Compound, Case, Method, Remark, Result
hydroxyl-terminated wurtzite ZnO(0001) with bridging OH at a surface density of 5.6 nm⁻², "C atom (bonded to 3 H and N; C-N 1.46 Å; one of 4 alike) of intact adsorbed Hf(NMe2)4, θ = 0.92 nm⁻²", r2SCAN+rVV10, the slab has an unscreened polarization field; a bond of the surface opens, shortest bond length C-H 1.09 Å; longest bond length C-H 1.11 Å; height above the adsorbate-free surface's top heavy atom 1.3 Å
hydroxylated anatase TiO2 (001) facet with 4.7 singly coordinated OH groups per nm², "C atom (bonded to 2 H, N and C) of intact adsorbed BuNH2, θ = 0.78 nm⁻²", r2SCAN+rVV10, "the real surface's full reconstruction is left out; at best metastable, as a reacted form is lower", shortest bond length C-H 1.09 Å; longest bond length C-H 1.10 Å; bond length C-N 1.48 Å; bond length C-C 1.52 Å; height above the adsorbate-free surface's top heavy atom 1.6 Å
pristine TiN(100), "C atom (in C2H6Al; bonded to 3 H and Al; one of 2 alike) of the adsorbed product of the step AlMe3 → AlMe2* + Me*, θ = 0.86 nm⁻²", r2SCAN+rVV10, the program warned about the relaxation's electronic state; the product may have lower forms, shortest bond length C-H 1.09 Å; longest bond length C-H 1.10 Å; bond length C-Al 1.99 Å; height above the adsorbate-free surface's top heavy atom 2.7 Å
(0001)-oriented hexagonal La2O3 with a hydroxylated surface carrying 10.0 OH sites per nm², "C atom (in C6H17N2OZr; bonded to 2 H, N and C; one of 2 alike) of the adsorbed product of the step O-Zr(NEtMe)3* + H2O → O-Zr(NEtMe)2(OH)* + HNEtMe (earlier: Zr(NEtMe)4 binds at O-H and loses NEtMe as HNEtMe), θ = 0.83 nm⁻²", r2SCAN+rVV10, "one of several forms of this termination; the surface is metastable, as it has a lower form; the product may have lower forms", shortest bond length C-H 1.10 Å; longest bond length C-H 1.11 Å; bond length C-N 1.45 Å; bond length C-C 1.53 Å; height above the adsorbate-free surface's top heavy atom 2.6 Å